DFT results

Compound	Case	Method	Remark	Computed E<sub>C</sub> − E<sub>V</sub> of the undoped host [eV]
In<sub>2</sub>O<sub>3</sub> (Ia-3) doped with yttrium to 9.5×10²⁰ cm⁻³ (3.12% of the indium sites)	periodic neutral impurity centers of point group 2, first coordination shell of 6 O, pristine r2SCAN lattice vectors, non-SOC calculation	HSE06 on r²SCAN geometries	not checked against measurements	2.587